CsRbSb4S8 (space group P1) by DFT-LDA (remark: doubtful: it includes the strain energy of another functional's geometry) => energy of mixing from CsSb2S4 and RbSb2S4 in the P-1 structure 1.608 meV/atom